| Formula | Theory | Work per unit area to separate the interface into two free surfaces [J/m²] | Shortest nearest-neighbour distance across the interface [angstrom] | Interface dipole [eV] |
|---|---|---|---|---|
| I-42d SiO2(001) on I41/amd In2S3(001) | r2SCAN+rVV10 | 0.782 | 2.02 | 1.85 |